harmonic transition-state theory on r2SCAN+rVV10//rev-vdW-DF2 predicts that the reaction RuO(tmm)* → Ru(tmm)* + O* on Ru(10-15) (tmm: trimethylenemethane) (remark: the same calculation in rev-vdW-DF2 missed its lab check on barriers) has a log10 of the forward rate constant in s⁻¹ at 200 °C of 4.1, a log10 of the forward rate constant in s⁻¹ at 300 °C of 5.7, a log10 of the forward rate constant in s⁻¹ at 400 °C of 6.8 and a log10 of the backward rate constant in site⁻¹ s⁻¹ at 300 °C and unit coverages of 4.8.

harmonic transition-state theory on optB88-vdW//rev-vdW-DF2 predicts that Mo(CO)* → Mo* + CO* on the Mo(110) surface (remark: the same calculation in rev-vdW-DF2 missed its lab check on barriers) has a log10 of the forward rate constant in s⁻¹ at 200 °C of 11.9, a log10 of the forward rate constant in s⁻¹ at 300 °C of 12.1, a log10 of the forward rate constant in s⁻¹ at 400 °C of 12.3 and a log10 of the backward rate constant in site⁻¹ s⁻¹ at 300 °C and unit coverages of 12.7.

harmonic transition-state theory on RPBE//rev-vdW-DF2 gives the reaction of surface-bound NH3 with one chlorine adatom to yield NH2 and HCl, both adsorbed, on the Si-terminated (210) face of HfSi (b axis shortest, a axis longest) (remark: freeing the products takes more than this barrier; a reactant or product has no intact minimum) a common logarithm of the rate constant of the forward reaction in s⁻¹ per site, at 200 °C and unit coverages of -6.5, a common logarithm of the rate constant of the forward reaction in s⁻¹ per site, at 300 °C and unit coverages of -2.9 and a common logarithm of the rate constant of the forward reaction in s⁻¹ per site, at 400 °C and unit coverages of -0.4.

harmonic transition-state theory on r2SCAN+rVV10//rev-vdW-DF2 gives the reaction cyclo[CH(SiI2)CHCHCHCH]* → (Cp)* + SiI2* on Ru/Si-terminated CsCl-type RuSi(110) (remark: the same calculation in rev-vdW-DF2 missed its lab check on barriers) a log10 of the forward rate constant in s⁻¹ at 200 °C of 3.4, a log10 of the forward rate constant in s⁻¹ at 300 °C of 5.3, a log10 of the forward rate constant in s⁻¹ at 400 °C of 6.6 and a log10 of the backward rate constant in site⁻¹ s⁻¹ at 300 °C and unit coverages of 10.4.

harmonic transition-state theory on RPBE//rev-vdW-DF2 gives the cleavage of adsorbed CH3F into adsorbed CH3 and one F adatom on the Si-terminated (021) face of TiSi2 in the C49 structure (lattice constants ordered a < c < b) a log10 of the forward rate constant in s⁻¹ at 200 °C of 2.2, a log10 of the forward rate constant in s⁻¹ at 300 °C of 4.0, a log10 of the forward rate constant in s⁻¹ at 400 °C of 5.3, a log10 of the backward rate constant in site⁻¹ s⁻¹ at 300 °C and unit coverages of -12.2 and a log10 of the reaction probability per gas-surface collision at 300 °C of -10.6.

harmonic transition-state theory on rev-vdW-DF2 predicts that the reaction Rh(acac)(CO)2* → Rh(acac)(CO)* + CO* on Rh(111) precovered with 10.2 H per nm² (1.57 nm² cell, acac: acetylacetonate) (remark: this method missed its lab check on clean surfaces' barriers; may be too fast, as any rise to the separated fragments isn't counted) has a log10 of the forward rate constant in s⁻¹ at 200 °C of 10.1, a log10 of the forward rate constant in s⁻¹ at 300 °C of 10.6, a log10 of the forward rate constant in s⁻¹ at 400 °C of 11.0 and a log10 γ (reaction probability per gas-phase collision with the surface, no blocking by the layer, 300 °C) of 0.0.

harmonic transition-state theory on optB88-vdW//rev-vdW-DF2 gives the reaction Al(C2H5)I* → AlI* + C2H5* on Al/Sc-terminated Al3Sc(111) (remark: the same calculation in rev-vdW-DF2 missed its lab check on barriers) a log10 of the forward rate constant in s⁻¹ at 200 °C of -0.3, a log10 of the forward rate constant in s⁻¹ at 300 °C of 1.8, a log10 of the forward rate constant in s⁻¹ at 400 °C of 3.2 and a log10 of the backward rate constant in site⁻¹ s⁻¹ at 300 °C and unit coverages of 6.0.

harmonic transition-state theory on RPBE//rev-vdW-DF2 predicts that the reaction MoO* → Mo* + O* on Mo/Si-terminated tetragonal MoSi2(110) (remark: only an estimate, as no saddle converged) has a log10 of the forward rate constant in s⁻¹ at 200 °C of 4.2, a log10 of the forward rate constant in s⁻¹ at 300 °C of 5.7, a log10 of the forward rate constant in s⁻¹ at 400 °C of 6.7 and a log10 of the backward rate constant in site⁻¹ s⁻¹ at 300 °C and unit coverages of 8.0.

harmonic transition-state theory on rev-vdW-DF2 gives the step from cyclo[CH(O)CHCH2CHCHCH]* and O* (initial state) to cyclo[CH(O)CHCHCHCHCH]* and OH* (final state) on the Ir(111) facet (remark: this method missed its lab check on barriers) a common logarithm of the rate constant of the forward reaction in s⁻¹ per site, at 200 °C and unit coverages of -1.7, a common logarithm of the rate constant of the forward reaction in s⁻¹ per site, at 300 °C and unit coverages of 1.0, a common logarithm of the rate constant of the forward reaction in s⁻¹ per site, at 400 °C and unit coverages of 2.9 and a log10 of the backward rate constant in site⁻¹ s⁻¹ at 300 °C and unit coverages of 0.4.

harmonic transition-state theory on r2SCAN+rVV10//rev-vdW-DF2 gives Al(CH3CH(CH2)CH3)3F* + RhF5* → Al(CH3CH(CH2)CH3)2F* + Rh(CH3CH(CH2)CH3)F5* on the Al/Rh-terminated RhAl(110) surface (remark: the same calculation in rev-vdW-DF2 missed its lab check on barriers; a lower path, on which other bonds change too, may exist; only an estimate, as no saddle converged; a reactant or product has no intact minimum) a common logarithm of the rate constant of the forward reaction in s⁻¹ per site, at 200 °C and unit coverages of -8.7, a common logarithm of the rate constant of the forward reaction in s⁻¹ per site, at 300 °C and unit coverages of -5.2 and a common logarithm of the rate constant of the forward reaction in s⁻¹ per site, at 400 °C and unit coverages of -2.7.

harmonic transition-state theory on rev-vdW-DF2 gives the reaction SiHOC(CH3)(CHC(CH3)(O))* → acac* + SiH* on Si-terminated CoSi2(111) (acac: acetylacetonate) (remark: this method missed its lab check on barriers; the barrier may be too low, as DFT didn't follow the whole path) a log10 of the forward rate constant in s⁻¹ at 200 °C of 1.2, a log10 of the forward rate constant in s⁻¹ at 300 °C of 3.3, a log10 of the forward rate constant in s⁻¹ at 400 °C of 4.8 and a log10 of the backward rate constant in site⁻¹ s⁻¹ at 300 °C and unit coverages of 4.9.

harmonic transition-state theory on r2SCAN+rVV10//rev-vdW-DF2 gives the step from cyclo[CCHCH2CHCHCHCHCH]* and O* (initial state) to cyclo[CCCH2CHCHCHCHCH]* and OH* (final state) on the Cu(111) facet (remark: the same calculation in rev-vdW-DF2 missed its lab check on barriers) a common logarithm of the rate constant of the forward reaction in s⁻¹ per site, at 200 °C and unit coverages of 5.6, a common logarithm of the rate constant of the forward reaction in s⁻¹ per site, at 300 °C and unit coverages of 7.0, a common logarithm of the rate constant of the forward reaction in s⁻¹ per site, at 400 °C and unit coverages of 7.9 and a log10 of the backward rate constant in site⁻¹ s⁻¹ at 300 °C and unit coverages of 3.4.

harmonic transition-state theory on RPBE//rev-vdW-DF2 predicts that the Al(CH3)2ClI* fragmentation step giving Al(CH3)ClI* + CH3* on a θ-CuAl2(001) slab terminated by Al has a log10 of the forward rate constant in s⁻¹ at 200 °C of 7.5, a log10 of the forward rate constant in s⁻¹ at 300 °C of 8.2, a log10 of the forward rate constant in s⁻¹ at 400 °C of 8.7 and a log10 of the backward rate constant in site⁻¹ s⁻¹ at 300 °C and unit coverages of 5.3.